DFT results

LiO8 in C2, monoclinic; MS2; electronic density of states near the Fermi level (within about 0.2 eV): 0.291 states/eV per atom
Ga2BP3 in P3m1, +1.2% uniaxial strain along [0001]; DFT (r2SCAN); ΔE vs. the undeformed cell: 1.822 meV/atom; σ (uniaxial, tension positive): 2.748 GPa